According to DFT (PBEsol), TaSiC₂ in P6₃mc has a bulk modulus of 210 GPa.

At the DFT (PBEsol) level, Ba2ZrPbO6 in I4/m shows a bulk modulus of 139 GPa.

According to SevenNet-0 (machine-learned potential), SnSi₇C₆Ge₂ in Pm has a bulk modulus of 155 GPa.

At the DFT (PBE) level, Al2NP in P3m1 shows a bulk modulus of 111 GPa.

According to SevenNet-l3i5 (machine-learned potential), NbTa₂Si₆ in C222 has a bulk modulus of 180 GPa.

According to optB88-vdW, L12 Co₃Al has a bulk modulus of 188 GPa.

According to PET-OMat-S (machine-learned potential), zinc-blende cadmium selenide in F-43m has a bulk modulus of 45 GPa. Experiment gives CdSe (P63mc) a bulk modulus of 55 GPa.

At the SevenNet-0 (machine-learned potential) level, YLaP₂O₈ in I-4m2 shows a bulk modulus of 117 GPa.

At the DFT (PBE) level, MoWSi₄ in Cmmm shows a bulk modulus of 212 GPa.

According to DFT (PBEsol), Sn2S3Se in R-3m has a bulk modulus of 40 GPa.

According to PET-OMAD-S (machine-learned potential), SnZnHgSe₃S in P1 has a bulk modulus of 30 GPa.

At the MACE-MPA-0 (machine-learned potential) level, Al₂Ga₂InAsP₄ in Cm shows a bulk modulus of 83 GPa.